[r²SCAN] Au2PdSr8 in C2/m, monoclinic: ΔH_f = -0.4 eV per atom
[r²SCAN] AlMg15 in P-6m2, hexagonal: bulk resistivity times mean free path along the axis where the product is largest = 13.3 ×10⁻¹⁶ Ω m²
[r2SCAN+U+rVV10 shifted to the HSE06 gap] K2CaMnBr6 in R-3: direct optical absorption onset E_onset at 1 μm⁻¹ = 5.27 eV, computed absorption onset relative to the band gap = 0.08 eV, direct optical absorption onset E_onset at 10 μm⁻¹ = 5.71 eV, α at 589 nm (direct transitions only) = 0.00 per μm, ideal solar cell efficiency η (thickness L = 0.5 μm, direct absorption) = 0.0 %
[r2SCAN+U] AlFeMgO4 in Imma, orthorhombic: avg. spin mag. moment per Fe (own + induced) = 5 μB
[r²SCAN] In8Mg3La3 in Immm, orthorhombic: volume per atom = 26 A^3/atom
[r²SCAN] Au9Pd2La3 in Immm, orthorhombic: ħω_p = 3.33 eV, RMS Fermi velocity = 5.28 ×10⁵ m/s, λ × ρ_0 = 25.2 ×10⁻¹⁶ Ω m², minimum plasma energy ħω_p = 2.58 eV, largest principal value of ω_p = 4.24 eV, ρλ along the most favorable axis = 15.8 ×10⁻¹⁶ Ω m²
[r²SCAN] AgKO in I4/mmm, tetragonal: incompressibility = 34 GPa
[r²SCAN] Nb5TaHf2 in I4/mmm, tetragonal: Ta quadrupolar coupling magnitude = 603 MHz, position of the highest-frequency peak in the tantalum NQR spectrum = 129 MHz
[r2SCAN+rVV10] In2GaBi2 in Ibam: interband contribution to ε_2 at 0.5 eV = 194, interband contribution to ε_2 at 0.75 eV = 108, interband contribution to ε_2 at 1 eV = 85, interband contribution to ε_2 at 1.25 eV = 67, interband contribution to ε_2 at 1.5 eV = 46, interband contribution to ε_2 at 2 eV = 26
[r2SCAN+U+rVV10] MnNa2RbBr6 in P1, triclinic: effective mass of electrons = 1.30 m_e
[r²SCAN] ZnNi2Mg in I4/mmm, tetragonal: nearest-neighbour Mg–Ni distance = 2.54 Å, nearest-neighbour Ni–Zn distance = 2.54 Å
[r²SCAN] Ni6Sb2P in P-62m, hexagonal: volume per atom = 13 A^3/atom
[r²SCAN] AgGa4Al3 in C2/m: volume per atom = 17 A^3/atom
[r2SCAN+rVV10] C14H19NO5 in P1, triclinic: incompressibility = 12 GPa
[r²SCAN] Pd6NbSb in P4/mmm, tetragonal: average QTAIM charge of Nb = 1.53 e, average QTAIM charge of Pd = -0.33 e, average QTAIM charge of Sb = 0.42 e
[r²SCAN] Zn2SiO4 phase III: modulus of rigidity (G) = 38.0 GPa, Young's modulus (Y) = 99.5 GPa, Poisson's ratio = 0.31, ρ_calc = 4.27 g/cm³, incompressibility K = 87.1 GPa, elastic anisotropy index Aᵁ = 0.21; vs experiment: Zn2SiO4 (willemite, R-3): density = 4 g/cm³ (specific gravity of mineral)
[r²SCAN] Zr2CoCuGe2 in P3m1: incompressibility = 148 GPa
[r²SCAN] SrCaO2H2Br2 in P3m1, trigonal: effective mass of holes in the a–b plane = 1.8 m_e, c-axis hole effective mass = 21 m_e
[r2SCAN+rVV10] VAgSrTe3 in P21/m, monoclinic: ρ_calc = 6.37 g/cm³
[r2SCAN+U] InMnNaF6 in P42nm, tetragonal: electron occupation of the 3d subshell per manganese atom = 5.1, occupied Mn 3d band center relative to the valence band maximum = -1.52 eV, electron occupation of the 5s subshell per indium atom = 0.4, occupied In 5s band center relative to the valence band maximum = -6.61 eV, electron occupation of the 5p subshell per indium atom = 0.5, occupied In 5p band center relative to the valence band maximum = -4.98 eV
[r²SCAN] Ti3Nb3Si4 in Amm2: average QTAIM charge of Ti = 1.18 e, average QTAIM charge of Nb = 0.64 e, average QTAIM charge of Si = -1.37 e
[r²SCAN] Pd2NdSi in Pnma, orthorhombic: ħω_p = 2.35 eV, RMS Fermi velocity = 3.11 ×10⁵ m/s, λ × ρ_0 = 29.7 ×10⁻¹⁶ Ω m², minimum plasma energy ħω_p = 1.68 eV, largest principal value of ω_p = 2.65 eV, ρλ along the most favorable axis = 23.4 ×10⁻¹⁶ Ω m²
[r2SCAN+rVV10] MoWSeS3 in P3m1, trigonal: incompressibility = 57 GPa
[r2SCAN+U] Mn3Cr3Sb2O16 in Cm: avg. Bader vol. (Mn) = 6.8 Å3, avg. Bader vol. (Cr) = 7.4 Å3, avg. Bader vol. (Sb) = 9.2 Å3, avg. Bader vol. (O) = 12.8 Å3